Computed values

Q: What does PBEsol ΔSCF on r²SCAN+rVV10 geometries give for a Si atom (in Cl3Si; bonded to 3 Cl, and to O of the surface) of the adsorbed product of the step O-H* + Si(nPr)Cl3 → O-SiCl3* + C3H8 on a-SiO2 (4.1 OH/nm²) (areal coverage of 0.69 per square nanometer) (remark: not checked against measurements; one small patch, and a learned potential made the glass; the surface is metastable, as it has a lower form; the product may have lower forms)?
A: The core-level Si 2p3/2 binding-energy shift (relative to Si bonded to C and 3 Cl in gaseous Si(nPr)Cl3) is 0.57 eV.

Task: estimate the RPBE//rev-vdW-DF2 result for Al(CH3CH(CH2)CH3)(CH2CHCH2)* on Al/Ni-terminated NiAl(110) (remark: the same calculation in rev-vdW-DF2 missed its lab check).
Answer: formation energy, ΔE_form, using solid Al, CH4 gas and H2 gas as references 6.42 eV

Q: What does RPBE//rev-vdW-DF2 give for the (111) surface of Mo3Si (Pm-3n) (outer planes as cut: Mo3/Si/Mo3/Si at depths of 0.0/0.7/1.4/2.1 Å) (remark: not checked against measurements)?
A: The E_surf (at mid-range chemical potentials) is 2.9 J m⁻².

Q: What does LAK on r²SCAN geometries give for a Zn atom (neighbours O at 1.95, 2.01, 2.06, 2.09 and 2.30 Å; nearest metal Zn at 2.81 Å; 7.2 Å from the defect) at an O vacancy holding one H (charge 0; as H on metal; the missing O was bonded to 4 Zn; nearest metals Zn at 1.7 Å, Zn at 2.0 Å, Zn at 2.3 Å, Zn at 2.7 Å and Zn at 3.2 Å) in amorphous Ga-Zn oxide (Ga:Zn = 1:2) (remark: not checked against measurements; a learned potential made the glass; it may ionize in a larger cell; the isotropic part lacks core polarization; this form is never the stable one in HSE06)?
A: The ⁶⁷Zn Fermi contact coupling constant is 13.4 MHz, the principal ⁶⁷Zn hyperfine coupling constant of smallest magnitude is 12.8 MHz, the intermediate-magnitude ⁶⁷Zn A-tensor principal component is 13.0 MHz and the ⁶⁷Zn hyperfine principal value (largest in magnitude) is 14.5 MHz.

Q: What does r2SCAN give for an O atom (bonded to 2 In and 1 Ga; 2.94 Å from the defect) at an O vacancy holding one H (charge +1; as H on metal; the missing O was bonded to 4 In; nearest metals In at 2.0 Å, In at 2.3 Å, In at 2.5 Å, In at 2.7 Å and In at 3.6 Å) in a-In–Ga–Zn–O with cation ratio In:Ga:Zn = 2:1:1 (remark: not checked against measurements; a learned potential made the glass; without the cell's charged background, about 0.2 eV higher per unit of positive charge; with the core hole its sign may differ)?
A: The initial-state O 1s binding energy relative to the average for oxygen in the defect-free film is -0.03 eV and the initial-state O 1s core-level binding energy shift relative to the same atom in the defect-free structure is -0.02 eV.

Task: estimate the r2SCAN result for ZrO2 (P42/nmc) (tetragonal structure, in tension along [001], other stresses relaxed) (remark: past the first instability in r2SCAN).
Answer: deformation energy ΔE at 5% strain in tension 20.8 meV/atom, deformation energy ΔE at 7.5% strain in tension 42.6 meV/atom, deformation energy ΔE at 10% strain in tension 69.0 meV/atom, deformation energy ΔE at 12.5% strain in tension 98.3 meV/atom, deformation energy ΔE at 15% strain in tension 129.0 meV/atom and deformation energy ΔE at 17.5% strain in tension 160.1 meV/atom

Q: What does optB88-vdW on rev-vdW-DF2 geometries give for an ordered monolayer of the phosphonic acid C11H25O3P (R-PO(OH)2 → RPO3H* + ½ H2, R = undecyl) on (100) face of bare copper (4.51 molecules per square nanometre, with 2 in the computational cell) (remark: not checked against measurements; noisy by about 0.05 eV)?
A: The bare-substrate work function is 4.85 eV.

Task: estimate the rev-vdW-DF2 result for Hf in place of one Si atom 3.1 Å below the Si-terminated PtSi(011) surface (axes b < a < c) (remark: this method missed its lab check on pure metals).
Answer: substitutional energy of Hf at the Si site (μ_Hf and μ_Si from the pure solids) -0.27 eV and seg. energy (ref. like site at depth 5.1 Å, negative favors this site) -0.45 eV

Task: estimate the r2SCAN result for an O atom (bonded to 1 Ga and 2 Zn; 3.73 Å from the defect) at an O vacancy (charge 0; the missing O was bonded to 1 In, 1 Ga and 1 Zn; nearest metals Ga at 1.4 Å, Zn at 1.5 Å, In at 2.8 Å, Ga at 3.3 Å and Zn at 3.5 Å) in a-In–Ga–Zn–O with cation ratio In:Ga:Zn = 1:1:4 (remark: not checked against measurements; a learned potential made the glass; with the core hole its sign may differ).
Answer: initial-state O 1s binding energy relative to the average for oxygen in the defect-free film -0.66 eV and initial-state O 1s core-level binding energy shift relative to the same atom in the defect-free structure -0.07 eV

Task: estimate the PBEsol result for the band of the Si-N stretch of NH2 bonded to Si (mixed with the motion of the slab's own bonds; 4 modes per cell) at the reacting site before the step N-H* + MoF6 → N-MoF5* + HF on β-phase Si3N4 (0001) surface with areal densities of 6.0 NH2/nm² and 6.0 NH/nm² (in-plane cell area of 1.5 nm²) (remark: not checked against measurements; rough, from few k-points).
Answer: sum of the two in-plane components of the infrared intensity per cell 480 km/mol

Q: What does optB88-vdW//rev-vdW-DF2 give for the reaction CH3C(CH)(CH3)NH2* → CH3C(C)(CH3)NH2* + H* on Co(0001) (remark: not checked against measurements)?
A: The reaction energy for separately adsorbed reactants and products is -0.23 eV.

Q: What does HISS give for interstitial O2 in a-In2O3 (site beside a cavity, triplet O2 when q = 0, no metal–O bond at either end) (remark: a learned potential made the glass; not checked against measurements, and a related check on crystals missed; one site in one model; includes a lasting rearrangement of the glass)?
A: The correlation energy U is -0.33 eV.

Q: What does r²SCAN with half a core hole give for an O atom (neighbours Ga at 1.89 Å (which has 4 O), Zn at 1.98 Å (4 O), In at 2.03 Å (4 O)) in a-In–Ga–Zn–O with cation ratio In:Ga:Zn = 1:1:2 (melt-quench model no. 4, without defects, 1 eV smearing, energy calibration from the experimental ZnO peak position) (remark: not checked against measurements; a learned potential made the glass)?
A: The O K-edge absorption cross section at the 1st of 4 peaks is 1.31 Mb, the O K-edge XAS peak cross-section (peak 2 of 4) is 1.15 Mb, the O K-edge NEXAFS cross section at the 3rd of 4 maxima is 0.45 Mb and the O K-edge XAS peak cross-section (peak 4 of 4) is 0.50 Mb.

Q: What does r²SCAN+rVV10//rev-vdW-DF2 give for CH3NCH2* → CH3NCH* + H* on Mo(111) (remark: not checked against measurements)?
A: The reaction energy for separately adsorbed reactants and products is -0.21 eV.

Q: What does binary-encounter-Bethe (BEB) theory on Hartree-Fock orbitals with an ωB97M-V threshold give for gaseous HfCl2(NH2) (name: amidodichlorohafnium) (remark: not checked against measurements; Hartree-Fock's electronic state may differ from DFT's)?
A: The total electron ionization cross section at 50 eV is 12.4 Å², the total electron ionization cross section at 70 eV is 12.9 Å², the total electron ionization cross section at 100 eV is 12.4 Å², the total electron ionization cross section at 200 eV is 9.72 Å², the total electron ionization cross section at 500 eV is 5.65 Å² and the total electron ionization cross section at 1000 eV is 3.41 Å².

Task: estimate the ωB97M-V//ωB97X-D3(BJ) result for the gas-phase dissociation OsOF4⁺ → OsF4⁺ + O (remark: not checked against measurements; far from the other functionals; a ground state's spin is unsure).
Answer: dissociation energy at 0 K 4.70 eV